Computed values

r2SCAN run on CaHfO3 (P4mm) finished: energy offset between the first and second valence bands = 0.00 eV
r2SCAN run on FeNi3Rh2 (C2/m) finished: per-atom electron population of the occupied Fe(3d) states = 6.5, centroid of the occupied Fe 3d PDOS (E_F = 0) = -3.49 eV, per-atom electron population of the occupied Ni(3d) states = 8.8, centroid of the occupied Ni 3d PDOS (E_F = 0) = -2.25 eV, per-atom electron population of the occupied Rh(4d) states = 8.3, centroid of the occupied Rh 4d PDOS (E_F = 0) = -3.05 eV
r2SCAN run on Ga8In3Sn3 (Immm) finished: absorptive part of the interband relative permittivity at 3 eV = 10, absorptive part of the interband relative permittivity at 5 eV = 1.9
r2SCAN run on Cu2GeMn (P4/mmm) finished: partial DOS of Cu 3d states at E_F per eV and Cu atom = 0.090, partial DOS of Mn 3d states at E_F per eV and Mn atom = 0.43, partial DOS of Ge 4s states at E_F per eV and Ge atom = 0.030, partial DOS of Ge 4p states at E_F per eV and Ge atom = 0.26
r2SCAN run on CaPt4Sn2 (P42/mnm) finished: average QTAIM atomic volume of Ca = 14.0 Å^3, average QTAIM atomic volume of Pt = 21.5 Å^3, average QTAIM atomic volume of Sn = 18.1 Å^3
r2SCAN run on PSZr (Immm) finished: first-neighbor distance r(P–P) = 2.23 Å, Zr–S nearest-neighbor distance = 2.61 Å
r²SCAN+rVV10 run on FeRb4Se4 (P42/nmc) finished: iron site moment = 3.20 μ_B, selenium site moment = 0.05 μ_B
r2SCAN run on CsLiS3Ti (Cmcm) finished: average QTAIM atomic volume of Cs = 34.7 Å^3, average QTAIM atomic volume of Li = 3.9 Å^3, average QTAIM atomic volume of Ti = 9.7 Å^3, average QTAIM atomic volume of S = 32.1 Å^3